Simulation summary

Calculations on the reaction Hf(MeCp)2Me2 → Hf(MeCp)2Me* + Me* (opening one of the surface's Si-Si bonds; Hf(MeCp)2Me2 = dimethylbis(methylcyclopentadienyl)hafnium) on Si(100)-2×1:H, with a single H on every dimer atom (1.18 nm² cell) with ωB97M-V//r²SCAN+rVV10 (remark: not checked against measurements; a structure isn't fully relaxed) yield a reaction energy before product desorption, relative to the separated reactants of -0.59 eV.
With optB88-vdW//r²SCAN+rVV10, we obtain for the reaction Mo(PhEt)2 → Mo(PhEt)* + PhEt* (Mo(PhEt)2 = bis(ethylbenzene)molybdenum) at a full inhibitor layer of acetylacetone (enol) (bound by Hacac → C5H7O2* + ½ H2; 3.4 per nm²) on TiN(100) (clean surface) (1.78 nm² cell) (remark: not checked against measurements; a surface atom is drawn up, over an unknown barrier; from a constrained structure, not a true saddle) a ΔE_TS (vs. separated reactants) of 7.08 eV, an activation barrier from the adsorbed state of 7.96 eV and a change in transition-state energy due to the inhibitor (inhibited − uninhibited, most favorable site on each) of 7.24 eV.
With r²SCAN-D4//ωB97X-D3(BJ), we obtain for the gas-phase dissociative ionization e⁻ + MgH(tBu) → MgH + tBu⁺ + 2 e⁻ (remark: not checked against measurements) an E_th (thermochemical, 0 K) of 8.45 eV.
With r²SCAN+rVV10, we obtain for Lu,Nb co-doped antipolar orthorhombic Pbca ZrO2 with 12.5% Lu and 12.5% Nb on the cation sites (stress-free, one quasi-random Zr24Lu4Nb4O64 cell) (remark: not checked against measurements) a computed energy band gap (counting any defect levels) of 3.34 eV.
Calculations on the aqueous conversion of [MoCl(OH)4(H2O)]⁻ (distorted octahedral, triplet) to [MoOCl(OH)2(H2O)]⁻ (trigonal bipyramidal, singlet) (balanced by liquid water) with LC-ωPBE-D3(BJ)/SMD//B3LYP-D4 with no outer waters (remark: not checked against measurements) yield a standard Gibbs energy change (ΔG°, 25 °C) of 30.4 kJ/mol.
Calculations on P_O in hafnon (HfSiO4) with r²SCAN with HSE06 band edges (remark: such peaks were too low in GaN; this method missed its lab check on levels) yield a free-to-bound emission peak (radiative hole capture, initial q = -1) of 3.17 eV.
Calculations on the gas-phase reaction MoF6 + CH3OH → Mo(CH3O)F5 + HF with ωB97X-D3(BJ) yield an entropy of reaction at 298 K and 1 bar of 8.2 J/(mol K) and a ZPE contribution to the enthalpy of reaction of -5.6 kJ/mol.
With DFT-r2SCAN, we obtain for a Zn atom (bonded to 4 O; 3.34 Å from the defect) at interstitial H (charge -1; as H on metal; nearest metals In at 1.9 Å, In at 2.1 Å, In at 3.0 Å, Zn at 3.3 Å and Ga at 3.6 Å) in amorphous mixed oxide of indium, gallium and zinc in the atomic proportions 4:2:3 (remark: such values missed their lab check; a learned potential made the glass; usually not the lowest form at this charge) a zinc-67 quadrupolar coupling C_Q of -33.5 MHz and an electric field gradient asymmetry parameter of 0.73.